| formula | system | theory | remark | initial-state O 1s binding-energy shift (relative to its element's mean in the defect-free film) [eV] | initial-state O 1s binding-energy shift (relative to the same atom without the defect) [eV] |
|---|---|---|---|---|---|
| amorphous In-Ga-O with In:Ga = 1:2 | O atom (bonded to 1 In and 2 Ga; 2.43 Å from the defect) at interstitial H (charge -1; as a hydroxyl; nearest metals Ga at 2.4 Å, Ga at 2.6 Å, In at 2.7 Å, Ga at 2.9 Å and In at 2.9 Å) | r2SCAN | not checked against measurements; a learned potential made the glass; metals trap two of the electrons, and in HSE06 such forms are almost never as stable as charge +1; includes a lasting rearrangement of the glass; without the cell's charged background, about 0.2 eV higher per unit of positive charge; with the core hole its sign may differ | -0.13 | 0.26 |
| amorphous In-Ga-Zn-O (In:Ga:Zn = 2:1:3) | O atom (bonded to 1 In, 1 Ga and 2 Zn; to 1 In, 1 Ga and 3 Zn without the defect; 3.12 Å from the defect) at an O vacancy holding two H (charge +2; as one H on metal and a hydroxyl; the missing O was bonded to 2 In and 2 Zn; nearest metals In at 2.1 Å, In at 2.2 Å, Zn at 2.6 Å, Zn at 3.1 Å and Zn at 3.2 Å) | r2SCAN | not checked against measurements; a learned potential made the glass; without the cell's charged background, about 0.2 eV higher per unit of positive charge; with the core hole its sign may differ | 0.60 | 0.10 |
| amorphous In-Ga-Zn-O (In:Ga:Zn = 1:4:1) | O atom (bonded to 3 Ga; 3.00 Å from the defect) at interstitial H (charge +1; as a hydroxyl; nearest metals Ga at 2.5 Å, Ga at 2.5 Å, Ga at 2.8 Å, Ga at 2.8 Å and In at 3.0 Å) | r2SCAN | not checked against measurements; a learned potential made the glass; without the cell's charged background, about 0.2 eV higher per unit of positive charge; with the core hole its sign may differ | 0.02 | 0.08 |
| amorphous In-Zn-O with In:Zn = 1:3 | O atom (bonded to 1 In and 3 Zn; 3.63 Å from the defect) at interstitial H (charge +1; as a hydroxyl; nearest metals Zn at 2.2 Å, Zn at 2.5 Å, In at 2.7 Å, In at 2.8 Å and Zn at 2.8 Å) | r2SCAN | not checked against measurements; a learned potential made the glass; without the cell's charged background, about 0.2 eV higher per unit of positive charge; with the core hole its sign may differ | 0.00 | 0.42 |